Simulation summary

formula	symmetry	system	functional	quadrupole coupling eQVzz/h of ²⁷Al [MHz]	net spin on the atom (in its Voronoi cell) [electrons]
wurtzite aluminium nitride	-	calcium–yttrium complex (Ca_Al–Y_Al), charge +1, spin 1, about Cs symmetry, nucleus: Al with 4 N at 1.86 to 1.90 Å, 1.9 Å from the atom with the most spin, mean of 2 alike	DD-PBE0 on HSE06 geometries	6.61	-0.004
α-aluminum(III) oxide	R3̄c, No. 167	zinc–zirconium complex (Zn_Al–Zr_Al), charge -1, spin 1/2, about C1 symmetry, nucleus: Al with 6 O at 1.85 to 2.01 Å, 3.52 Å from the atom with the most spin	PBEsol on HSE06 geometries	-5.56	0.005